At the rev-vdW-DF2+SOC level, SrV₃O₈(110) surface (C2/m, No. 12) (4.7-Å-thick slab) shows a largest spin moment on one atom of 0.863 μB and a largest orbital moment on one atom, in size of 0.050 μB.
According to r2SCAN+D3(BJ)-ATM, the (100) surface of Rb4IrO4 (I4/m) (8.2 Å film) (remark: not the ground state; doubtful: it includes the strain energy of another functional's geometry) has a surface energy of 0.6 J/m2.
At the DFT-HSE06 level, ordered Cd₀.₈Hg₀.₂S₀.₆Se₀.₄(010) surface (Imm2, No. 44) (10.5-Å-thick slab) shows an ionization energy of 6.3 eV.
According to PBEsol+DMFT, BaVN₃(100) surface (Cmcm, No. 63) (4.2-Å-thick slab) has a largest lasting moment of a d shell in the paramagnet of 0.164 μB and a largest instantaneous moment of a d shell of 1.695 μB.